Simulation summary

Within PBEsol, BaSr2Mg [Fm-3m] is found to have a direction-averaged ρλ of 36.31 10⁻¹⁶ Ω m², a νH of 0.224, a polycrystalline longitudinal sound velocity of 2.866 km s⁻¹, a vt (polycrystal) of 1.710 km s⁻¹ and a Debye temperature ΘD from the average sound velocity of 161.6 K. Within r2SCAN+rVV10, ordered PbHgS1.5Se0.5 [R-3m] is found to have an electronic density of states near the Fermi level (within about 0.2 eV) of 0.056 states/eV per atom. KCuInGaTe4 [I-4] was studied in PET-OMAD-S (machine-learned potential), where its V/N equals 33.3 Å^3/atom. BaSrY4O8 [F-43m] was studied in LDA, where its ΔHf equals -3.65 eV atom⁻¹. Sr2PoS [P4/mmm] was studied in PBEsol, where its mean high-frequency relative permittivity equals 6.027, its directionally averaged long-wavelength refractive index equals 2.455 and its double refraction (ne − no) equals -0.053. Within HSE06, ordered Ga0.4Al0.6P [I-4m2] is found to have a theoretical minimum vertical band gap of 2.389 eV. Ga5PAsSb3 [Imm2] was studied in r2SCAN, where its hole effective mass (harmonic mean over directions) equals 0.088 m_e. Within LDA, 3R-molybdenum(IV) sulfide [R3m] (uniaxial strain ε = +1% along [1-100]) is found to have a frequency of the lowest Γ-point optical mode (negative values denote imaginary frequencies) of 293.1 cm⁻¹. LiAsF6 (lithium hexafluoroarsenate(V)) [R-3] was studied in PBEsol, where its isotropic shear modulus μ (Hill approximation) equals 16.22 GPa, its Young's modulus (Voigt–Reuss–Hill average) equals 36.49 GPa, its elastic stiffness coefficient c11 equals 31.45 GPa, its elastic stiffness coefficient c12 equals -1.96 GPa and its elastic stiffness coefficient c13 equals 12.31 GPa. Within PBEsol, CoNiVSi3 [I2_12_12_1] is found to have a vt (polycrystal) of 4.203 km s⁻¹ and a Debye temperature ΘD from the average sound velocity of 594.9 K. PdMnO2 [R-3m] (on the lattice of PdCoO2) was studied in PBEsol+SOC, where its electronic density of states near the Fermi level (within about 0.2 eV) equals 0.480 states/eV per atom, its largest local spin magnetic moment μ_spin equals 2.097 μ_B and its magnitude of the largest atomic orbital magnetic moment equals 0.005 μ_B. ordered TiTa0.5Nb0.5C2 [Pmmm] was studied in AM05, where its electronic density of states near the Fermi level (within about 0.2 eV) equals 0.316 states/eV per atom.